Simulation summary

When WSb3C8N8H20F24 (space group P1) is calculated with r²SCAN+rVV10, the compression modulus is 19 GPa.
When Zn3La4O9 (space group Pnma, #62) is calculated with r²SCAN, the compression modulus is 107 GPa.